Calculated properties

| formula | symmetry | system | method | remark | distance between P and its 4th closest Be neighbour [Å] | bond-stretching force constant k between P and its 4th closest Be atom [eV/Å²] |
|---|---|---|---|---|---|---|
| wurtzite beryllium oxide | P6<sub>3</sub>mc | P incorporated on the O sublattice, charge state q = 0, spin S = 1/2 | HSE06 | its small supercell probably lowers the symmetry; from a small supercell, whose images affect the defect strongly | 2.01 | 7.0 |